We ran HSE06 on r2SCAN geometries on an O atom (bonded to 2 Ga and 1 Zn at 1.84 to 1.99 Å) in amorphous gallium zinc oxide with an atomic Ga:Zn ratio of 5:1 (sample 4, generated by quenching, no defect introduced) (remark: such values missed their lab check; a learned potential made the glass) and found that its ¹⁷O quadrupole coupling constant (C_Q) is 6.30 MHz.

When a pair made of an As-on-Ga antisite defect and a Ga-on-As antisite defect (As_Ga–Ga_As) in zincblende gallium arsenide (F4̄3m, cubic) (charge +1, spin 1/2, about Cs symmetry, nucleus: Ga with 3 As at 2.43 to 2.48 Å and 1 Ga at 2.49 Å, 2.49 Å from the atom with the most spin, mean of 2 alike) is calculated with DD-PBE0 on HSE06 geometries (remark: probably depends on the cell's size; sensitive to the k-mesh; the isotropic part lacks core polarization), the A_iso(⁶⁹Ga) is 173 MHz and the dipolar hyperfine coupling T(⁶⁹Ga) (A∥ = A_iso + 2T) is 33.6 MHz.